First-principles data

Calculations on the Se_P× defect in LaSrPSe in R3m (28-atom supercell) with HSE06 hybrid DFT yield a calculated widest gap near the Fermi level of 1.565 eV and a calculated gap between filled and empty levels of 0.000 eV.

With v2-sregTM, we obtain for a (001)-oriented slab of ThC (approximately 8 Å thick, with Nb on the outermost Th sites) a density of states within about 0.2 eV of the Fermi level of 0.544 states/eV per atom.